1. RhAl (Pm-3m), randomly distributed substitutional Mg on Al sites, concentration 24% on the aluminum sublattice, 11.8 per 100 sites overall: GGA-PBEsol shortest distance from Mg to the nearest Mg 2.95 Å, shortest distance from Mg to the nearest Al 2.96 Å, shortest distance from Mg to the nearest Rh 2.56 Å, shortest distance from Al to the nearest Al 2.98 Å, shortest distance from Al to the nearest Rh 2.50 Å, shortest distance from Rh to the nearest Rh 2.87 Å